Computed values

PBE0 gives the Y_{Al}–V_{Al} complex in alpha-Al2O3 (remark: Y_Al–v_Al can rearrange into a lower defect; v_Al can rearrange into a lower defect) an E_b (> 0 is attractive) for (Y_{Al}–V_{Al})[0] formed from Y_{Al}[0] + V_{Al}[0] of 0.94 eV, an E_b (> 0 is attractive) for (Y_{Al}–V_{Al})[−1] formed from Y_{Al}[0] + V_{Al}[−1] of 1.10 eV and an E_b (> 0 is attractive) for (Y_{Al}–V_{Al})[−3] formed from Y_{Al}[0] + V_{Al}[−3] of 0.70 eV.
r2SCAN predicts that the Ge_{Si}–Sb_{Si} complex in Si-I has an E_b (> 0 is attractive) for (Ge_{Si}–Sb_{Si})[+1] formed from Ge_{Si}[0] + Sb_{Si}[+1] of 0.01 eV.